Simulation summary

Within HSE06, Cr_{Ti} in cubic Laves phase TiCo2 (sublattice concentration 1/8) is found to have a substitution energy E_sub of -11.21 eV.

Within GGA-PBEsol, Ge_{Si} in δ-FeAl3Si2 (space group #60) (sublattice concentration 1/8) is found to have a substitution energy E_sub of 0.25 eV.

Cu_{Co} in CoIn5 (space group #140) (sublattice concentration 1/4) was studied in MACE-MPA-0 (machine-learned potential), where its substitution energy E_sub equals 0.06 eV.

Within SCAN, Li substituting for Mg in MgLaNi4 (space group F-43m) (1 in 4) (remark: doubtful: it includes the strain energy of another functional's geometry) is found to have a substitution energy E_sub of 0.15 eV.

Hg substituting for In (next to 1 As and 3 P) in In2GaP2As (space group Cm) (1 in 12) was studied in r2SCAN+rVV10 (remark: doubtful: it includes the strain energy of another functional's geometry), where its substitution energy E_sub equals 1.64 eV.

Fe_{Ru} in RuCo2Ni (space group #187) (sublattice concentration 1/9) was studied in GGA-PBEsol, where its substitution energy E_sub equals -0.38 eV.

Within r²SCAN, Ag_{Pt} in Pt2CuIn4 (space group #166) (sublattice concentration 1/8) is found to have a substitution energy E_sub of 1.50 eV.

Within PET-OMat-S (machine-learned potential), Ni_{Cu} in CuHg2GaTe4 (space group #121) (sublattice concentration 1/4) is found to have a substitution energy E_sub of 0.39 eV.